optB86b-vdW on r2SCAN geometries run on hexagonal niobium disilicide (space group P6₂22), Au diffusion by exchange with a vacancy, replacing niobium, with a niobium-site vacancy as its partner (remark: not checked against measurements; an upper bound; activation energies built on it missed their lab check) finished: migration barrier (along [001]) = 4.90 eV, upper bound on the migration barrier (in all three dimensions) = 5.26 eV, top of the highest hop in which the guest moves (above the lowest guest-vacancy pair) = 1.12 eV
DFT (r2SCAN) run on θ-Al2O3 (space group C2/m), S migration by the vacancy mechanism, path: the lowest for long-range travel along one line, on O's site, paired with a vacancy of O, charge 0 (remark: not checked against measurements) finished: migration barrier = 4.04 eV, migration volume (positive if pressure raises the barrier) = 5.7 Å³, slope of the migration barrier with tensile biaxial strain in the (001) plane = -193 meV/%, slope of the migration barrier with tensile strain under uniaxial stress along [100] = -31 meV/%
DFT (r2SCAN) run on cubic titanium nitride (space group Fm3̄m), Rh diffusion by exchange with a vacancy, replacing nitrogen, with a nitrogen-site vacancy as its partner (remark: not checked against measurements; activation energies built on it missed their lab check) finished: migration barrier (in all three dimensions) = 3.42 eV, top of the highest hop in which the guest moves (above the lowest guest-vacancy pair) = 1.08 eV
DFT (r2SCAN) run on orthorhombic rhodium silicide (space group Pnma), Na diffusion by exchange with a vacancy, replacing silicon, paired with a silicon vacancy, b the shortest and c the longest axis (remark: not checked against measurements; activation energies built on it missed their lab check) finished: migration barrier (along [010]) = 1.20 eV, upper bound on the migration barrier (in all three dimensions) = 2.04 eV, top of the highest hop in which the guest moves (above the lowest guest-vacancy pair) = 0.39 eV
PBEsol on r2SCAN geometries run on hexagonal tantalum nitride (space group P6̄2m), Be diffusion by exchange with a vacancy, replacing tantalum, with a tantalum-site vacancy as its partner (remark: not checked against measurements; activation energies built on it missed their lab check) finished: migration barrier (along [001]) = 4.26 eV, upper bound on the migration barrier (in all three dimensions) = 4.69 eV, top of the highest hop in which the guest moves (above the lowest guest-vacancy pair) = 2.05 eV
DFT (PBEsol) run on c-boron nitride, Hfᵢ diffusion, path: the lowest for long-range travel, charge +4 (remark: not checked against measurements) finished: migration barrier = 3.99 eV, migration volume (positive if pressure raises the barrier) = 3.2 Å³, slope of the migration barrier with tensile biaxial strain in the (001) plane (minimum over orientations) = -225 meV/%, slope of the migration barrier with tensile biaxial strain in the (001) plane (maximum over orientations) = -49 meV/%, slope of the migration barrier with tensile strain under uniaxial stress along [110] (minimum over orientations) = -275 meV/%, slope of the migration barrier with tensile strain under uniaxial stress along [110] (maximum over orientations) = 92 meV/%
PBEsol on r2SCAN geometries run on tetragonal Ti₂CN (space group I4₁/amd), Sbᵢ diffusion, atomically ordered alloy (remark: not checked against measurements) finished: migration barrier (within the (001) plane) = 4.49 eV, upper bound on the migration barrier (in all three dimensions) = 4.51 eV, solution energy at the highest saddle (against bulk Sb) = 15.96 eV, energy of the true interstitial above the lowest form, where it takes a host atom's site = 3.41 eV, migration barrier as a true interstitial, never resting on a host atom's site = 1.11 eV
hybrid DFT (HSE06) run on tetragonal hafnium silicate (space group I4₁/amd), Nᵢ diffusion, path: the lowest for long-range travel, charge +3 (remark: not checked against measurements) finished: migration barrier = 2.61 eV, migration volume (positive if pressure raises the barrier) = 2.1 Å³, slope of the migration barrier with tensile biaxial strain in the (001) plane = 13 meV/%, slope of the migration barrier with tensile strain under uniaxial stress along [100] (minimum over orientations) = -28 meV/%, slope of the migration barrier with tensile strain under uniaxial stress along [100] (maximum over orientations) = 41 meV/%